First-principles data

Task: estimate the rev-vdW-DF2 result for an ordered monolayer of the thiol C11H25NS (R-SH → RS* + H*, R = 11-aminoundecyl, H* on a surface anion) on bare rutile TiO2(110) (remark: not checked against measurements; sensitive to the slab's thickness; a small difference, which magnifies errors; at one density or more, protons moved, so the layer isn't quite the equation's product).
Answer: reaction energy per added molecule (on going from 2.61 to 3.49 per nm², negative if favourable) -1.6 eV

Q: What does rev-vdW-DF2 give for an ordered monolayer of the silanetriol C11H27NO3Si (O-H* + R-Si(OH)3 → O-Si(OH)2R* + H2O, R = 11-aminoundecyl) on SiO2(0001) (α-quartz, 9.7 geminal SiOH/nm²) (remark: not checked against measurements; the silanes aren't cross-linked; a small difference, which magnifies errors; at one density or more, includes a rearrangement of the surface)?
A: The reaction energy per added molecule (on going from 3.25 to 4.87 per nm², negative if favourable) is -1.3 eV.

Task: estimate the BEEF-vdW on rev-vdW-DF2 geometries result for an ordered monolayer of the amine C4H11N (R-NH2 → RNH2*, R = butyl) on clean RuO2(110) (remark: not checked against measurements; r2SCAN+rVV10's magnetism here may be an artefact; a small difference, which magnifies errors; at one density or more, without spin, though the layer may be magnetic).
Answer: reaction energy per added molecule (on going from 2.55 to 3.40 per nm², negative if favourable) -1.2 eV and reaction energy per added molecule (on going from 3.40 to 5.10 per nm², negative if favourable) -0.1 eV

Q: What does r2SCAN+rVV10 on rev-vdW-DF2 geometries give for an ordered monolayer of the alkyne C20H38 (Ge-H* + R-C≡CH → Ge-CH=CHR*, R = octadecyl) on Ge(111), with one H on each top Ge atom (remark: not checked against measurements; a small difference, which magnifies errors)?
A: The reaction energy per added molecule (on going from 3.61 to 4.81 per nm², negative if favourable) is -3.8 eV.

Task: estimate the BEEF-vdW on rev-vdW-DF2 geometries result for an ordered monolayer of the carboxylic acid C12H25NO2 (R-COOH → RCOO* + H*, R = 11-aminoundecyl, H* on a surface anion) on clean rutile SnO2(110) (remark: not checked against measurements; sensitive to the slab's thickness; a small difference, which magnifies errors; at one density or more, not every molecule is bonded to the surface; at one density or more, protons moved, so the layer isn't quite the equation's product).
Answer: reaction energy per added molecule (on going from 3.11 to 4.66 per nm², negative if favourable) -1.1 eV